First-principles data

1. a-SiO$_{2}$/(Al,Ta)O$_{x}$/a-HfO$_{2}$ (Al:Ta = 75:25 in the interlayer): r²SCAN (remark: a learned potential made the glass) threshold shift 0.077 V, added thickness 2.30 Å, energy per cation from its crystalline oxide 0.328 eV
2. a-SiO$_{2}$/(Zr,Ge)O$_{x}$/a-HfO$_{2}$ (Zr:Ge = 75:25 in the interlayer): r²SCAN (remark: a learned potential made the glass) threshold shift -0.097 V, added thickness 2.65 Å, energy per cation from its crystalline oxide 0.347 eV
3. a-SiO$_{2}$/(Ba,Nb)O$_{x}$/a-HfO$_{2}$ (Ba:Nb = 75:25 in the interlayer): r²SCAN (remark: a learned potential made the glass) threshold shift -1.18 V, added thickness 3.15 Å, energy per cation from its crystalline oxide -1.32 eV
4. a-SiO$_{2}$/(Zr,Sn)O$_{x}$/a-HfO$_{2}$ (Zr:Sn = 75:25 in the interlayer): r²SCAN (remark: a learned potential made the glass) threshold shift -0.150 V, added thickness 2.70 Å, energy per cation from its crystalline oxide 0.458 eV